With SCAN, we obtain for CuZnCdScS4 (space group No. 82) (remark: doubtful: it includes the strain energy of another functional's geometry) an energy of mixing from CuZn2ScS4 and CuCd2ScS4 in the I-42m structure of 0.318 meV/atom.